{"formula": "O2 S1 Y2", "sg": "P6_3/mmc", "xc": "HSE06", "formation energy from the elements [eV atom⁻¹]": -3.37}
{"formula": "Au1 Ba3 Sn22", "sg": "R3m", "xc": "r2SCAN", "magnetic moment per atom [μ_B/atom]": 0.00}
{"formula": "Cs1 S8 Ta6", "sg": "P-6", "xc": "PBEsol", "average volume per atom [Å^3/atom]": 17.9}
{"formula": "Sn1 Te2 Zr5 (111) surface", "sg": "I4/mcm", "xc": "r2SCAN+rVV10", "surface energy [J/m²]": 1.35}